First-principles data

Task: estimate the TM result for the F_O defect (site 6 of 7) in Nb8Na3K3P5O35 (R32) (site fraction 1/35).
Answer: density of states within about 0.4 eV of the Fermi level 0.168 states/eV per atom

Task: estimate the r²SCAN+rVV10 result for the Vac_N^0 defect in TiScN (Pnma) (24-atom host supercell).
Answer: density of states within about 0.4 eV of the Fermi level 0.790 states/eV per atom

Q: What does HSE give for Bi2Sb2SeTe5 (Imm2)?
A: The density of states within about 0.4 eV of the Fermi level is 0.475 states/eV per atom.

Q: What does HSE give for the Vac_Y^0 defect in In3Pd2Y3 (P31m) (24-atom host supercell)?
A: The density of states within about 0.4 eV of the Fermi level is 0.499 states/eV per atom.

Task: estimate the DFT-LDA result for the Hg_Ga defect in GaZn5Mn2 (Pbam) (site fraction 1/4).
Answer: density of states within about 0.4 eV of the Fermi level 0.471 states/eV per atom, spin polarisation near the Fermi level -21.04 %, net spin moment of the cell 21.49 μB and largest spin moment on one atom 3.073 μB

Q: What does rev-vdW-DF2 give for AlPdPt2 (P4/mbm)?
A: The density of states within about 0.4 eV of the Fermi level is 0.615 states/eV per atom.

Task: estimate the r²SCAN+rVV10 result for Fe substituting for Sb (site 2 of 3) in hexagonal Sb2Te (P-3m1) (1 in 24) (remark: doubtful).
Answer: density of states within about 0.4 eV of the Fermi level 0.183 states/eV per atom and spin polarisation near the Fermi level -11.36 %

Task: estimate the HSE result for Ti2Mo2CN3 (P3m1).
Answer: density of states within about 0.4 eV of the Fermi level 0.242 states/eV per atom, spin polarisation near the Fermi level 5.09 % and largest spin moment on one atom 0.367 μB

Q: What does SCAN+rVV10 give for AlTa3 (Pm-3n)?
A: The density of states within about 0.4 eV of the Fermi level is 1.138 states/eV per atom.

Q: What does r²SCAN+SOC give for IrTi (010) (Cmcm) (4.1 Å thick layer) (remark: doubtful: the cells may differ in a second way, such as a distortion that only some of them made, so their differences needn't come from the stated change)?
A: The density of states within about 0.4 eV of the Fermi level is 0.870 states/eV per atom.

Q: What does rVV10 give for V2Mo2Se7Te (Cm)?
A: The density of states within about 0.4 eV of the Fermi level is 0.264 states/eV per atom, the spin polarisation near the Fermi level is -24.05 % and the largest spin moment on one atom is 0.927 μB.

Q: What does HSE give for a neutral In-on-Pd antisite in HfPd2In (P4/mmm) (32-atom cell)?
A: The density of states within about 0.4 eV of the Fermi level is 0.287 states/eV per atom.